Relaxed structures from a DFT study of the reaction NH3 → NH2* + H* (dissociative adsorption) on bare Pd(111)

They can include metastable forms and reference structures, such as a clean host or a free molecule. Learned potentials proposed many of the starting structures, and made any amorphous part.

A slab (H3NPd64, net moment 24.6 μB), relaxed in r2SCAN+rVV10 with the first 32 atoms held:
68
Lattice="11.0037 0 0 -5.5019 9.5295 0 0 0 22.5" pbc="T T F"
Pd 0 1.589 6
Pd 2.751 1.589 6
Pd 5.503 1.589 6
Pd 8.254 1.589 6
Pd -1.375 3.971 6
Pd 1.375 3.971 6
Pd 4.127 3.971 6
Pd 6.878 3.971 6
Pd -2.751 6.354 6
Pd 0 6.354 6
Pd 2.751 6.354 6
Pd 5.503 6.354 6
Pd -4.127 8.736 6
Pd -1.376 8.736 6
Pd 1.375 8.736 6
Pd 4.127 8.736 6
Pd 1.375 0.794 8.246
Pd 4.127 0.794 8.246
Pd 6.878 0.794 8.246
Pd 9.629 0.794 8.246
Pd 0 3.177 8.246
Pd 2.751 3.177 8.246
Pd 5.503 3.177 8.246
Pd 8.254 3.177 8.246
Pd -1.375 5.559 8.246
Pd 1.375 5.559 8.246
Pd 4.127 5.559 8.246
Pd 6.878 5.559 8.246
Pd -2.751 7.942 8.246
Pd 0 7.942 8.246
Pd 2.751 7.942 8.246
Pd 5.503 7.942 8.246
Pd 2.754 -0.001 10.476
Pd 8.256 0.001 10.472
Pd -1.372 2.381 10.475
Pd 1.38 2.382 10.471
Pd 4.128 2.382 10.471
Pd 6.88 2.381 10.475
Pd -2.748 4.764 10.475
Pd 0.001 4.763 10.471
Pd 2.753 4.776 10.496
Pd 5.506 4.763 10.472
Pd -4.125 7.147 10.471
Pd -1.372 7.147 10.471
Pd 1.388 7.14 10.495
Pd 4.119 7.141 10.496
Pd -5.499 9.527 10.472
Pd 0.002 9.527 10.471
Pd 0.005 1.586 12.729
Pd 2.755 1.584 12.731
Pd 5.506 1.586 12.73
Pd 8.257 1.589 12.731
Pd -1.374 3.967 12.731
Pd 1.371 3.953 12.721
Pd 4.139 3.953 12.721
Pd 6.884 3.968 12.731
Pd -2.747 6.351 12.73
Pd -0.013 6.352 12.721
Pd 5.524 6.352 12.721
Pd -4.119 8.735 12.731
Pd -1.374 8.735 12.731
Pd 1.37 8.748 12.72
Pd 4.14 8.749 12.723
Pd 2.756 6.351 12.821
N 2.756 6.349 14.966
H 2.678 5.397 15.307
H 3.619 6.757 15.31
H 1.971 6.891 15.308

A slab (H3NPd64, net moment 24.6 μB), relaxed in r2SCAN+rVV10 with the first 32 atoms held:
68
Lattice="11.0037 0 0 -5.5019 9.5295 0 0 0 22.5" pbc="T T F"
Pd 0 1.588 6
Pd 2.751 1.588 6
Pd 5.502 1.588 6
Pd 8.254 1.588 6
Pd -1.376 3.971 6
Pd 1.376 3.971 6
Pd 4.127 3.971 6
Pd 6.878 3.971 6
Pd -2.751 6.354 6
Pd 0 6.354 6
Pd 2.751 6.354 6
Pd 5.502 6.354 6
Pd -4.127 8.736 6
Pd -1.376 8.736 6
Pd 1.376 8.736 6
Pd 4.127 8.736 6
Pd 1.376 0.794 8.246
Pd 4.127 0.794 8.246
Pd 6.878 0.794 8.246
Pd 9.629 0.794 8.246
Pd 0 3.177 8.246
Pd 2.751 3.177 8.246
Pd 5.502 3.177 8.246
Pd 8.254 3.177 8.246
Pd -1.376 5.56 8.246
Pd 1.376 5.56 8.246
Pd 4.127 5.56 8.246
Pd 6.878 5.56 8.246
Pd -2.751 7.942 8.246
Pd 0 7.942 8.246
Pd 2.751 7.942 8.246
Pd 5.502 7.942 8.246
Pd 2.754 -0.001 10.475
Pd 8.256 0.001 10.471
Pd -1.372 2.381 10.475
Pd 1.38 2.382 10.471
Pd 4.128 2.382 10.47
Pd 6.88 2.381 10.475
Pd -2.748 4.764 10.475
Pd 0.001 4.763 10.471
Pd 2.753 4.776 10.496
Pd 5.506 4.763 10.471
Pd -4.125 7.147 10.471
Pd -1.372 7.147 10.471
Pd 1.388 7.14 10.495
Pd 4.119 7.141 10.496
Pd -5.499 9.527 10.471
Pd 0.003 9.527 10.471
Pd 0.005 1.586 12.729
Pd 2.755 1.583 12.73
Pd 5.506 1.586 12.729
Pd 8.257 1.589 12.73
Pd -1.373 3.968 12.73
Pd 1.371 3.953 12.721
Pd 4.139 3.953 12.721
Pd 6.884 3.968 12.73
Pd -2.747 6.352 12.729
Pd -0.013 6.351 12.72
Pd 5.524 6.352 12.721
Pd -4.119 8.735 12.731
Pd -1.373 8.735 12.73
Pd 1.371 8.748 12.72
Pd 4.14 8.749 12.722
Pd 2.756 6.351 12.821
N 2.757 6.353 14.965
H 2.735 5.4 15.311
H 3.595 6.812 15.306
H 1.942 6.851 15.306

A slab (H3NPd64, net moment 23.3 μB), relaxed in r2SCAN+rVV10 with the first 32 atoms held:
68
Lattice="11.0037 0 0 -5.5019 9.5295 0 0 0 22.5" pbc="T T F"
Pd 0 1.589 6
Pd 2.751 1.589 6
Pd 5.503 1.589 6
Pd 8.254 1.589 6
Pd -1.375 3.971 6
Pd 1.375 3.971 6
Pd 4.127 3.971 6
Pd 6.878 3.971 6
Pd -2.751 6.354 6
Pd 0 6.354 6
Pd 2.751 6.354 6
Pd 5.503 6.354 6
Pd -4.127 8.736 6
Pd -1.376 8.736 6
Pd 1.375 8.736 6
Pd 4.127 8.736 6
Pd 1.375 0.794 8.246
Pd 4.127 0.794 8.246
Pd 6.878 0.794 8.246
Pd 9.629 0.794 8.246
Pd 0 3.177 8.246
Pd 2.751 3.177 8.246
Pd 5.503 3.177 8.246
Pd 8.254 3.177 8.246
Pd -1.375 5.559 8.246
Pd 1.375 5.559 8.246
Pd 4.127 5.559 8.246
Pd 6.878 5.559 8.246
Pd -2.751 7.942 8.246
Pd 0 7.942 8.246
Pd 2.751 7.942 8.246
Pd 5.503 7.942 8.246
Pd 0.007 0.007 10.465
Pd 8.248 0.006 10.464
Pd -1.374 2.387 10.472
Pd 1.379 2.392 10.475
Pd 4.128 2.38 10.455
Pd 6.878 2.388 10.471
Pd -2.748 4.769 10.474
Pd 0.002 4.77 10.483
Pd 2.749 4.773 10.489
Pd 5.506 4.771 10.477
Pd -1.372 7.142 10.48
Pd 1.401 7.134 10.538
Pd 4.124 7.145 10.484
Pd 6.857 7.136 10.522
Pd -2.75 9.525 10.467
Pd 0.003 9.523 10.467
Pd 0.003 1.608 12.727
Pd 2.755 1.592 12.721
Pd 5.504 1.596 12.721
Pd 8.253 1.612 12.727
Pd 4.141 3.918 12.684
Pd -1.389 3.976 12.731
Pd 6.887 3.975 12.729
Pd -2.746 6.367 12.737
Pd -1.373 8.748 12.725
Pd -4.105 8.775 12.734
Pd 1.362 8.788 12.735
Pd 4.128 8.807 12.691
Pd 1.37 3.95 12.759
Pd -0.027 6.379 12.766
Pd 5.54 6.399 12.802
Pd 2.773 6.408 12.872
H 1.328 5.542 13.568
N 4.222 6.298 14.35
H 4.231 5.455 14.916
H 4.252 7.107 14.964

A slab (H3NPd64, net moment 23.4 μB), relaxed in r2SCAN+rVV10 with the first 32 atoms held:
68
Lattice="11.0037 0 0 -5.5019 9.5295 0 0 0 22.5" pbc="T T F"
Pd 0 1.589 6
Pd 2.751 1.589 6
Pd 5.503 1.589 6
Pd 8.254 1.589 6
Pd -1.375 3.971 6
Pd 1.375 3.971 6
Pd 4.127 3.971 6
Pd 6.878 3.971 6
Pd -2.751 6.354 6
Pd 0 6.354 6
Pd 2.751 6.354 6
Pd 5.503 6.354 6
Pd -4.127 8.736 6
Pd -1.376 8.736 6
Pd 1.375 8.736 6
Pd 4.127 8.736 6
Pd 1.375 0.794 8.246
Pd 4.127 0.794 8.246
Pd 6.878 0.794 8.246
Pd 9.629 0.794 8.246
Pd 0 3.177 8.246
Pd 2.751 3.177 8.246
Pd 5.503 3.177 8.246
Pd 8.254 3.177 8.246
Pd -1.375 5.559 8.246
Pd 1.375 5.559 8.246
Pd 4.127 5.559 8.246
Pd 6.878 5.559 8.246
Pd -2.751 7.942 8.246
Pd 0 7.942 8.246
Pd 2.751 7.942 8.246
Pd 5.503 7.942 8.246
Pd 5.5 0.005 10.463
Pd 8.264 0.004 10.469
Pd -1.37 2.386 10.47
Pd 1.379 2.38 10.457
Pd 4.129 2.388 10.468
Pd 6.882 2.386 10.473
Pd -2.748 4.768 10.474
Pd 0.001 4.77 10.477
Pd 2.76 4.777 10.485
Pd 5.507 4.77 10.476
Pd -1.352 7.134 10.523
Pd 1.382 7.145 10.484
Pd 4.109 7.135 10.539
Pd 6.879 7.141 10.48
Pd -2.748 9.523 10.466
Pd 5.501 9.522 10.473
Pd 0.009 1.597 12.724
Pd 2.758 1.593 12.721
Pd 5.507 1.608 12.726
Pd 8.262 1.612 12.727
Pd 1.386 3.926 12.679
Pd -1.376 3.971 12.726
Pd 4.145 3.958 12.723
Pd 6.886 3.983 12.729
Pd -2.748 6.364 12.74
Pd -4.111 8.75 12.722
Pd -1.387 8.768 12.733
Pd 1.371 8.811 12.691
Pd 5.531 6.349 12.776
Pd -0.023 6.39 12.804
Pd 4.146 8.791 12.779
Pd 2.742 6.374 12.882
H 4.204 7.201 13.596
N 1.289 6.269 14.357
H 1.254 5.423 14.917
H 1.275 7.074 14.975

A slab (H3NPd64, net moment 22.6 μB), relaxed in r2SCAN+rVV10 with the first 32 atoms held:
68
Lattice="11.0037 0 0 -5.5019 9.5295 0 0 0 22.5" pbc="T T F"
Pd 0 1.588 6
Pd 2.751 1.588 6
Pd 5.502 1.588 6
Pd 8.254 1.588 6
Pd -1.376 3.971 6
Pd 1.376 3.971 6
Pd 4.127 3.971 6
Pd 6.878 3.971 6
Pd -2.751 6.354 6
Pd 0 6.354 6
Pd 2.751 6.354 6
Pd 5.502 6.354 6
Pd -4.127 8.736 6
Pd -1.376 8.736 6
Pd 1.376 8.736 6
Pd 4.127 8.736 6
Pd 1.376 0.794 8.246
Pd 4.127 0.794 8.246
Pd 6.878 0.794 8.246
Pd 9.629 0.794 8.246
Pd 0 3.177 8.246
Pd 2.751 3.177 8.246
Pd 5.502 3.177 8.246
Pd 8.254 3.177 8.246
Pd -1.376 5.56 8.246
Pd 1.376 5.56 8.246
Pd 4.127 5.56 8.246
Pd 6.878 5.56 8.246
Pd -2.751 7.942 8.246
Pd 0 7.942 8.246
Pd 2.751 7.942 8.246
Pd 5.502 7.942 8.246
Pd 0.003 0.024 10.527
Pd -1.368 2.375 10.477
Pd 1.379 2.382 10.477
Pd 4.138 2.389 10.47
Pd 6.885 2.38 10.47
Pd -2.752 4.765 10.456
Pd 0.011 4.764 10.476
Pd 2.733 4.752 10.536
Pd 5.498 4.766 10.48
Pd -1.369 7.142 10.469
Pd 1.386 7.143 10.479
Pd 4.126 7.147 10.489
Pd 6.871 7.147 10.473
Pd -2.746 9.52 10.464
Pd 0.007 9.527 10.472
Pd 2.757 9.525 10.473
Pd 2.819 1.544 12.69
Pd 5.531 1.571 12.726
Pd 8.26 1.575 12.727
Pd -1.406 3.991 12.678
Pd 6.904 3.955 12.724
Pd -2.736 6.347 12.721
Pd 0.011 6.357 12.726
Pd -4.095 8.703 12.735
Pd -1.349 8.719 12.726
Pd 1.395 8.726 12.728
Pd 4.142 8.739 12.745
Pd 0.033 1.547 12.818
Pd 4.17 3.935 12.769
Pd 1.409 3.953 12.818
Pd 2.745 6.359 12.774
Pd 5.541 6.36 12.764
H 4.155 5.548 13.557
N 0.624 2.804 14.322
H 1.326 2.405 14.938
H -0.111 3.222 14.886
